Computed values

Formula; Symmetry; Method; Result
Sr3Mg2Sn9; Immm; r2SCAN; "unscreened Drude plasma frequency ħω_p 3.91 eV; minimum unscreened plasma energy over polarizations 3.46 eV; lowest plasmon energy ħω_pl 12.37 eV; quasi-static Q_LSPR (−ε_1/ε_2) at 633 nm 0.25; solar absorptance of an opaque sample 34 %; luminous transmittance of a 10 nm thick film 19 %"
SrCu2Ga5; Immm; r2SCAN; "unscreened Drude plasma frequency ħω_p 5.52 eV; minimum unscreened plasma energy over polarizations 4.83 eV; lowest plasmon energy ħω_pl 13.46 eV; quasi-static Q_LSPR (−ε_1/ε_2) at 633 nm 0.33; solar absorptance of an opaque sample 32 %; luminous transmittance of a 10 nm thick film 13 %"
Sc3MgPd4; I4/mmm; r2SCAN; "unscreened Drude plasma frequency ħω_p 5.73 eV; lowest plasmon energy ħω_pl 10.29 eV; quasi-static Q_LSPR (−ε_1/ε_2) at 633 nm 1.1; solar absorptance of an opaque sample 33 %; luminous transmittance of a 10 nm thick film 54 %; hyperbolic bandwidth 0.00 eV"
V3Rh; Pm-3n; r2SCAN; "unscreened Drude plasma frequency ħω_p 3.76 eV; lowest plasmon energy ħω_pl 10.89 eV; quasi-static Q_LSPR (−ε_1/ε_2) at 633 nm 0.36; solar absorptance of an opaque sample 32 %; luminous transmittance of a 10 nm thick film 12 %; ⟨ε_2^inter⟩ (800–2500 nm) 70"
Fe2NiIr; Cmmm; r2SCAN; "unscreened Drude plasma frequency ħω_p 3.73 eV; minimum unscreened plasma energy over polarizations 2.78 eV; lowest plasmon energy ħω_pl 22.66 eV; quasi-static Q_LSPR (−ε_1/ε_2) at 633 nm 0.00; solar absorptance of an opaque sample 35 %; luminous transmittance of a 10 nm thick film 11 %"
MgZr5P6; C2/m; r2SCAN; "unscreened Drude plasma frequency ħω_p 4.42 eV; minimum unscreened plasma energy over polarizations 3.72 eV; lowest plasmon energy ħω_pl 18.45 eV; solar absorptance of an opaque sample 49 %; luminous transmittance of a 10 nm thick film 40 %; hyperbolic bandwidth 0.00 eV"
Y3CuS; Pnma; r2SCAN; "unscreened Drude plasma frequency ħω_p 1.82 eV; minimum unscreened plasma energy over polarizations 0.94 eV; lowest plasmon energy ħω_pl 13.10 eV; quasi-static Q_LSPR (−ε_1/ε_2) at 633 nm 0.26; solar absorptance of an opaque sample 49 %; luminous transmittance of a 10 nm thick film 42 %"
ZrNbHgC; P-3m1; r2SCAN; "unscreened Drude plasma frequency ħω_p 3.79 eV; minimum unscreened plasma energy over polarizations 2.26 eV; lowest plasmon energy ħω_pl 15.71 eV; solar absorptance of an opaque sample 46 %; luminous transmittance of a 10 nm thick film 26 %; hyperbolic bandwidth 0.00 eV"